## HfCrN2 [P-6]
TPSS results
remark: not the ground state; doubtful: it includes the strain energy of another functional's geometry
formation energy: -0.91 eV per atom

## In2GaSb3 [P-3m1]
SevenNet-l3i5 (machine-learned potential) results
formation energy: 0.01 eV per atom

## AgCu7O4 [C2/m]
PBE+D4 results
remark: doubtful: it includes the strain energy of another functional's geometry
formation energy: -0.28 eV per atom

## Sc2InAlN4 [P3m1]
PET-OMat-S (machine-learned potential) results
formation energy: -1.14 eV per atom

## WVN2 [Pmm2]
r2SCAN meta-GGA results
formation energy: -0.84 eV per atom

## ordered Sn0.5Ge0.5Se [P4/mmm]
r2SCAN meta-GGA results
formation energy: -0.24 eV per atom

## ScBi2AlO6 [R3]
DFT (PBE) results
formation energy: -2.06 eV per atom

## GeSSe [P3m1]
r2SCAN meta-GGA results
remark: doubtful: it includes the strain energy of another functional's geometry
formation energy: -0.20 eV per atom

## Ga5SbN4As2 [P3m1]
PET-MAD-S 1.6 (machine-learned potential) results
formation energy: -0.23 eV per atom

## RbNaSeO4 [P-3m1]
optB88-vdW results
remark: doubtful: it includes the strain energy of another functional's geometry
formation energy: -1.51 eV per atom

## MgHgAl4O8 [F-43m]
DFT (PBEsol) results
formation energy: -2.62 eV per atom

## Ga2AlN3 [P3m1]
DFT (PBEsol) results
formation energy: -0.91 eV per atom

## Al4TeSeS2 [P3m1]
DFT-LDA results
formation energy: -0.68 eV per atom

## Ga4SiO8 [C2/m]
DFT (PBEsol) results
formation energy: -2.14 eV per atom

## ordered W0.5Mo0.5Te2 [P-6m2]
optB88-vdW results
formation energy: -0.11 eV per atom

## BaFe2TiO6 [R-3c]
PBE+U results
formation energy: -2.57 eV per atom

## InAlO3 [R32]
optB86b-vdW results
remark: doubtful: it includes the strain energy of another functional's geometry
formation energy: -2.44 eV per atom

## Ga8N5P3 [P3m1]
r2SCAN meta-GGA results
formation energy: -0.37 eV per atom

## ordered Cd0.5Zn0.5S [P3m1]
WC results
formation energy: -0.70 eV per atom

## SrGaNO2 [P4/mmm]
DFT (PBE) results
formation energy: -1.03 eV per atom

## CdB4Ga [Pmmm]
DFT-LDA results
remark: doubtful: it includes the strain energy of another functional's geometry
formation energy: 0.52 eV per atom

## Al2O3 [R-3m]
DFT (PBE) results
formation energy: -2.40 eV per atom
experimental value: Al2O3 (phase not stated): formation enthalpy = -1676 kJ/mol, or -3.474 eV/atom (298.15 K)

## TlGaTe2 [P-6m2]
PET-OMat-S (machine-learned potential) results
remark: doubtful: it includes the strain energy of another functional's geometry
formation energy: -0.19 eV per atom

## VCl [Fm-3m]
SCAN results
remark: not the ground state
formation energy: -0.27 eV per atom